Computed values

c-BN, Si–Be defect pair (Si_B–Be_B), charge 0, atom: N with 2 B at 1.53 Å, 1 Si at 1.65 Å and 1 Be at 1.66 Å, 1.7 Å from the defect by HSE06 ΔSCF on r²SCAN geometries (remark: such values missed their lab check) => change in nitrogen 1s binding energy from its perfect-crystal value -0.54 eV
α-cristobalite SiO2 (101) with silanol number αOH = 4.9 nm⁻² (single silanols), N atom (in C9H24N3O3Zr; bonded to 2 C and Zr; one of 3 alike) of the adsorbed product of the step O-Zr(NEtMe)3* + O3 → O-Zr(NEtMe)2(NMeCHMe-OOOH)* (earlier: Zr(NEtMe)4 binds at O-H and loses NEtMe as HNEtMe), coverage 0.61 per nm² by PBEsol ΔSCF on r²SCAN+rVV10 geometries (remark: not checked against measurements; the product may have lower forms) => N 1s BE shift (ref. N bonded to 2 C and Zr in TEMAZ gas) 0.16 eV
gaseous imidazole, N atom (bonded to 2 C), isolated molecule by CCSD(T) with a fixed core hole on r²SCAN+rVV10 geometries => shift in N 1s core ionisation energy relative to nitrogen attached to 3 H in NH3 gas -1.14 eV
bare Co(0001), N atom (bonded to 3 H, and to Co of the surface) of intact adsorbed NH3, coverage 1.19 per nm² by r²SCAN ΔSCF on r²SCAN+rVV10 geometries (remark: not checked against measurements) => shift in N 1s core ionisation energy (binding energy plus adsorbate-free surface work function) relative to nitrogen attached to 3 H in NH3 gas -0.57 eV, nitrogen 1s chemical shift (initial-state part, relative to nitrogen bonded to 3 H in NH3 vapour, after adding the work function of the surface without adsorbates) 2.83 eV, final-state (FS) term of the N 1s CLS (ref. N bound to 3 H in NH3 gas, adsorbate-free surface WF added) -3.40 eV
clean (0001) surface of β-Si3N4, N atom (bonded to 2 C and Zr) of intact adsorbed Zr(NEtMe)4, coverage 0.67 per nm² by HSE06 ΔSCF on r²SCAN+rVV10 geometries (remark: not checked against measurements; the surface is metastable, as it has a lower form; partly dissociated, with a bond stretched by over 18%) => N 1s BE shift (ref. N bonded to 2 C and Zr in TEMAZ gas) 0.67 eV
Si(001)–Si3N4 interface, N atom (bonded to 3 Si at 1.72 to 1.94 Å; 2.5 Å from the defect's centre; 0.8 Å into the amorphous Si3N4 from the interface) at interstitial H (charge -1; 1.0 Å into the Si from the interface) in a stack by HSE06 ΔSCF (remark: atoms' shifts narrowly missed their lab check; one small model of the interface) => N 1s binding energy shift with respect to the same atom without the defect 0.83 eV
amorphous HfO2 with 6.7 OH per nm², N atom (in C8H24N4Ta; bonded to 2 C and Ta; one of 3 alike) of the adsorbed product of the step O-H* + Ta(NMe2)5 → O-Ta(NMe2)4* + HNMe2, coverage 0.84 per nm² by HSE06 ΔSCF on r²SCAN+rVV10 geometries (remark: not checked against measurements; one small patch, and a learned potential made the glass; the product may have lower forms) => N 1s BE shift, ref. N bonded to 2 C and Ta in gaseous Ta(NMe2)5, averaged over 5 such atoms -0.13 eV
4H-SiC (space group P6_3mc, No. 186), N–Ga defect pair (N_C–Ga_Si), 4H polytype, charge 0, on the Si site with 4 C at 1.89 to 1.90 Å and the C site with 4 Si at 1.88 to 1.90 Å, atom: N with 3 Si at 1.85 Å and 1 Ga at 2.09 Å, part of the defect by PBEsol ΔSCF on r²SCAN geometries (remark: such values missed their lab check) => N 1s core-level shift with respect to N_C in the +1 charge state -0.88 eV
bare C54-phase TiSi2(001), N atom (bonded to 2 C and W, and to Ti of the surface) of intact adsorbed W(NtBu)2(NMe2)2, coverage 0.64 per nm² by r²SCAN ΔSCF on r²SCAN+rVV10 geometries (remark: not checked against measurements; the thin slab distorts; the surface is metastable, as it has a lower form; partly dissociated, with a bond stretched by over 18%; a bond of the surface opens) => core-level N 1s binding-energy shift (relative to N bonded to 2 C and W in gaseous W(NtBu)2(NMe2)2, after adding the adsorbate-free surface's work function) -1.61 eV, initial-state part of the N 1s shift (relative to N bonded to 2 C and W in gaseous W(NtBu)2(NMe2)2, after adding the adsorbate-free surface's work function) 0.35 eV, final-state (screening) part of the N 1s shift (relative to N bonded to 2 C and W in gaseous W(NtBu)2(NMe2)2, after adding the adsorbate-free surface's work function) -1.96 eV
Si2N2O (space group Cmc21), vacancy of O next to interstitial H, charge +1, atom: N with 3 Si at 1.69 to 1.75 Å, 2.6 Å from the defect by PBEsol ΔSCF on r²SCAN geometries (remark: such values missed their lab check; the H fills the vacancy) => change in nitrogen 1s binding energy from its perfect-crystal value 0.93 eV
pristine (-111) facet of m-ZrO2, N atom (bonded to 2 C and Si, and to Zr of the surface) of intact adsorbed SiH2(NEt2)2, coverage 0.75 per nm² by r²SCAN ΔSCF on r²SCAN+rVV10 geometries (remark: not checked against measurements) => ΔBE(N 1s) relative to N bonded to 2 C and Si in vapor-phase SiH2(NEt2)2 0.01 eV, initial-state part of the N 1s shift (relative to N bonded to 2 C and Si in gaseous SiH2(NEt2)2) 1.49 eV, final-state (screening) part of the N 1s shift (relative to N bonded to 2 C and Si in gaseous SiH2(NEt2)2) -1.48 eV
pristine platinum (111) substrate, N atom (in NH; bonded to H, and to 3 Pt of the surface) of the adsorbed product of the step NH2* → NH* + H* (earlier: NH2 is adsorbed alone), coverage 0.94 per nm² by RPBE ΔSCF on r²SCAN+rVV10 geometries (remark: not checked against measurements; the program warned about the relaxation's electronic state; the product may have lower forms) => shift in N 1s core ionisation energy (binding energy plus adsorbate-free surface work function) relative to nitrogen attached to 3 H in NH3 gas -1.85 eV
hexagonal GaN, N–Sc defect pair (N_i–Sc_Ga), charge -1, atom: N with 1 N at 1.45 Å, 2 Ga at 1.80 to 2.17 Å and 1 Sc at 1.99 Å, part of the defect by HSE06 ΔSCF on r²SCAN geometries (remark: such values missed their lab check) => change in nitrogen 1s binding energy from its perfect-crystal value -1.09 eV
wurtzite AlN (space group P63mc), Ga on Al's site next to Zn on Al's site, charge -1, atom: N with 2 Al at 1.84 Å, 1 Ga at 1.91 Å and 1 Zn at 2.01 Å, 1.9 Å from the defect by r²SCAN ΔSCF (remark: such values missed their lab check) => change in nitrogen 1s binding energy from its perfect-crystal value -0.95 eV, N 1s BE shift due to initial-state effects, relative to the perfect lattice -0.68 eV, final-state term of the N 1s CLS (referenced to the defect-free bulk) -0.27 eV
am-InGaZnO4 with a surface OH concentration of 6.9 per nm², N atom (in C8H18N2W; bonded to C and W) of the adsorbed product of the step O-H* + O-W(NtBu)2(NMe2)* → (O)2W(NtBu)2* + HNMe2 (earlier: W(NtBu)2(NMe2)2 binds at O-H and loses NMe2 as HNMe2), coverage 0.86 per nm² by HSE06 ΔSCF on r²SCAN+rVV10 geometries (remark: not checked against measurements; one small patch, and a learned potential made the glass; the surface is metastable, as it has a lower form; the product may have lower forms) => core-level N 1s binding-energy shift (relative to N bonded to C and W in gaseous W(NtBu)2(NMe2)2) 0.01 eV
ZnO(0001) (wurtzite, hydroxylated, 5.6 bridging OH/nm²), N atom (in C5H13InNO; bonded to 3 C) of the adsorbed product of the step O-InMe(dmp)* + H2O → O-In(OH)(dmp)* + CH4 (earlier: InMe2(dmp) binds at O-H and loses Me as CH4; dmp = 3-dimethylaminopropyl), coverage 0.92 per nm² by PBEsol ΔSCF on r²SCAN+rVV10 geometries (remark: not checked against measurements; the slab has an unscreened polarization field; the product may have lower forms) => core-level N 1s binding-energy shift (relative to N bonded to 3 C and In in gaseous InMe2(dmp)) -2.36 eV
Al0.25Ga0.75N(0001) with an overlayer of Al2O3, N atom (bonded to 3 Ga at 1.86 to 1.88 Å; 0.0 Å from the defect's centre; 1.0 Å into the Al0.25Ga0.75N from the interface at the N face (000-1) of Al0.25Ga0.75N) at an N dangling bond (backed by three Ga) (charge -1; 1.0 Å into the Al0.25Ga0.75N from the interface at the N face (000-1) of Al0.25Ga0.75N) in a stack by r²SCAN ΔSCF on HSE06 geometries (remark: atoms' shifts narrowly missed their lab check; one small model of the interface; the glass has partly ordered) => N 1s binding energy shift with respect to the same atom without the defect -2.57 eV
Si3N4 on polar GaN surfaces, N atom (bonded to 2 Si at 1.73 Å and 1 Ga at 1.94 Å; 2.6 Å from the defect's centre; 1.2 Å into the amorphous Si3N4 from the interface at the Ga face (0001) of GaN) at an N vacancy (charge 0; spin moment 1 μB; 3.4 Å into the amorphous Si3N4 from the interface at the Ga face (0001) of GaN) in a stack by r²SCAN ΔSCF on HSE06 geometries (remark: atoms' shifts narrowly missed their lab check; one small model of the interface; the mean of any spin-split line; includes this model's interface dipole) => N 1s binding energy shift referenced to the average in the interior of defect-free GaN -0.32 eV
gaseous tert-butylamine (tBuNH2), N atom (bonded to 2 H and C), isolated molecule by all-electron r²SCAN ΔSCF on r²SCAN+rVV10 geometries => shift in N 1s core ionisation energy relative to nitrogen attached to 3 H in NH3 gas -0.98 eV
am-Al2O3 with a surface OH concentration of 7.2 per nm², N atom (in a molecule with no bond to the surface; bonded to 2 C and Si; accepting an H bond from O) of intact adsorbed SiH3(NiPr2), coverage 0.90 per nm² by PBEsol ΔSCF on r²SCAN+rVV10 geometries (remark: not checked against measurements; one small patch, and a learned potential made the glass; the surface is metastable, as it has a lower form) => shift in N 1s binding energy from that of N bonded to 2 C and Si in SiH3(NiPr2) vapor -0.03 eV
bare TiN(100) surface, N atom (bonded to 2 C and Ta; N-C 1.44 Å, N-Ta 2.06 Å) of intact adsorbed Ta(NMe2)5, coverage 0.86 per nm² by PBEsol ΔSCF on r²SCAN+rVV10 geometries (remark: not checked against measurements; the hole is probably overscreened in this small cell; a charge-transfer final state, so the main line may lie higher) => core-level N 1s binding-energy shift (relative to N bonded to 2 C and Ta in gaseous Ta(NMe2)5, a mean over 5 such atoms, after adding the adsorbate-free surface's work function) -1.66 eV
pristine tungsten (110) substrate, N atom (in CH3N; bonded to C, and to 3 W of the surface) of the adsorbed product of the step NMe2* → NMe* + CH3* (earlier: NMe2 is adsorbed alone), coverage 0.88 per nm² by PBEsol ΔSCF on r²SCAN+rVV10 geometries (remark: not checked against measurements; the product may have lower forms) => core-level N 1s binding-energy shift (relative to N bonded to H and 2 C in gaseous HNMe2, after adding the adsorbate-free surface's work function) -2.28 eV
4H-SiC(11-20) surface covered with nitrided SiO2, N atom (bonded to 1 H at 1.03 Å and 3 Si at 1.83 to 1.90 Å; bonded to the added H; 0.8 Å into the 4H-SiC from the interface) at interstitial H (charge +1; at the interface) in a stack by r²SCAN ΔSCF on HSE06 geometries (remark: atoms' shifts narrowly missed their lab check; one small model of the interface) => N 1s binding energy shift with respect to the same atom without the defect 2.88 eV
Al0.25Ga0.75N grown pseudomorphically on GaN(0001), N atom (bonded to 4 Ga at 1.88 to 1.99 Å; 2.7 Å from the defect's centre; 4.3 Å into the GaN from the interface at the Ga face (0001) of GaN) at interstitial H (charge +1; 2.4 Å into the GaN from the interface at the Ga face (0001) of GaN) in a stack by PBEsol ΔSCF on HSE06 geometries (remark: atoms' shifts narrowly missed their lab check; one small model of the interface; the alloy is an ordered stand-in) => N 1s binding energy shift referenced to the average in the interior of defect-free GaN 0.55 eV, N 1s binding energy shift due to initial-state effects, relative to the line averaged over the GaN interior before the defect is introduced 0.58 eV, final-state contribution to the N 1s binding-energy shift relative to the mean line inside defect-free GaN -0.03 eV